crystal	symmetry	functional	calculated largest gap near EF [eV]	calculated E_gap (HOMO-LUMO) [eV]
ordered Sc0.5In0.5N	R-3m	PBEsol	1.802	1.802